Crystal  System  Method  E_b for Mg_{Hf} (q = -2) + Sc_{Hf} (q = -1) → (Mg_{Hf}–Sc_{Hf}) (q = -3) (positive means attraction) [eV]
ferroelectric orthorhombic HfO2  Mg_{Hf}–Sc_{Hf} pair  PBE0  -0.28